{"formula": "cubic rhodium aluminide", "sg": "#221", "case": "free-standing (100) slab, 0.74 nm thick,, 5 atomic planes, top and bottom surfaces terminated by aluminum", "xc": "PBEsol on rescaled r2SCAN geometries", "remark": "functionals differ widely on its moments", "largest atomic magnetic moment [μB]": 0.00}
{"formula": "cubic rhodium metal", "sg": "#225", "case": "free-standing [100] NW (diameter 1.21 nm), 32 atoms per unit cell", "xc": "RPBE on rescaled r2SCAN geometries", "remark": "functionals differ widely on its moments", "largest atomic magnetic moment [μB]": 0.00}
{"formula": "Ir", "sg": "Fm-3m", "case": "free-standing 0.67 nm thick (111) film, 3 atomic layers, with 7.8 O atoms/nm² adsorbed in an ordered layer on the top face", "xc": "RPBE on rescaled r2SCAN geometries", "remark": "functionals differ widely on its moments", "largest atomic magnetic moment [μB]": 0.00}
{"formula": "cubic cobalt disilicide", "sg": "#225", "case": "free-standing [110] NW (diameter 1.01 nm), 24 atoms per unit cell, composition Co8Si16", "xc": "r2SCAN meta-GGA", "remark": "magnetic here, unlike the bulk, perhaps spuriously; another spin state competes", "largest atomic magnetic moment [μB]": 0.08, "lowest atomic magnetic moment (negative if opposed to the largest) [μB]": -0.02, "net sum of the atomic magnetic moments (per 24-atom cell) [μB]": 0.17}